Calculated properties

Compound & Space group & Case & Method & Remark & Specific surface energy [J/m^2] \\
\hline
O$_{6}$ThZr$_{2}$(111) & P$\bar{1}$ & - & r2SCAN meta-GGA & - & 0.96 \\
NiPdTe & P4/nmm & (201) surface, no spin & r²SCAN+rVV10 & - & 0.86 \\
CaGaGeO$_{6}$Y(112) & P2$_{1}$ & - & r²SCAN+rVV10 & - & 1.68 \\
MgN$_{3}$Y$_{3}$(001) & P4/mmm & - & r2SCAN meta-GGA & - & 0.78 \\
niobium oxyphosphate (NbO(PO$_{4}$)) & P2$_{1}$2$_{1}$2$_{1}$ & (100) surface & r²SCAN+rVV10 & - & 1.03 \\
Cu$_{3}$MnRb$_{6}$S$_{8}$Se$_{4}$Ta$_{2}$(011) & Fddd & - & r2SCAN meta-GGA & - & 0.16 \\
potassium ditungstate (K$_{2}$W$_{2}$O$_{7}$) & Cmce & (001) surface & r2SCAN meta-GGA & may be polar & 1.04 \\
Ir2Ga & P2/m & (001) surface & r2SCAN meta-GGA & - & 1.73 \\
Cs$_{8}$I$_{6}$Pd(101) & P4/mmm & - & r²SCAN+rVV10 & - & 0.20 \\
ZrWGe4 & P6422 & (11-23) surface & r2SCAN meta-GGA & - & 1.35 \\
sodium orthoborate (Na$_{3}$BO$_{3}$) & P2$_{1}$/c & (010) surface & r2SCAN meta-GGA & - & 0.59 \\
Ni$_{2}$PtTi(221) & P4/mmm & spin-paired calculation & r2SCAN meta-GGA & - & 2.44 \\
Be$_{3}$GdHg$_{16}$PSe$_{19}$(1$\bar{2}$0) & P1 & - & r2SCAN meta-GGA & - & 0.26 \\
samarium oxide (Sm$_{2}$O$_{3}$) & Ia$\bar{3}$ & (111) surface & DFT (PBEsol) & - & 0.93 \\
Ac$_{3}$GeS$_{2}$(001) & I4/mmm & - & r2SCAN meta-GGA & - & 0.48 \\
PtTl2 & I4/mcm & (301) surface & r²SCAN+rVV10 & - & 0.71 \\
HfMnO$_{3}$(0001) & R3c & - & r²SCAN+U & - & 1.61 \\
HfTe(116) & I4$_{1}$md & - & r²SCAN+rVV10 & - & 1.32 \\
CsCuHfTe3 & Cmcm & (130) surface & r2SCAN meta-GGA & - & 0.27 \\
VO(AsO4) & P42/mbc & (201) surface & r²SCAN+rVV10 & - & 0.68 \\
BaGaO$_{3}$ScSnSr(211) & Pbcm & - & r2SCAN meta-GGA & - & 0.67 \\
CSbTh$_{2}$(10$\bar{1}$4) & R$\bar{3}$m & - & r²SCAN+rVV10 & - & 0.90 \\
NbO$_{5}$Ta(011) & Pmc2$_{1}$ & - & r²SCAN+rVV10 & - & 1.03 \\
CaRh$_{2}$Si$_{2}$(103) & I4/mmm & - & r2SCAN meta-GGA & - & 1.44 \\